Calculated properties

Task: estimate the r2SCAN+rVV10 result for bismuth on the magnesium site (Bi_{Mg}) in Mg2Pb3S5 [C2/m, no. 12] (1 of 6 replaced).
Answer: substitutional energy 3.0 eV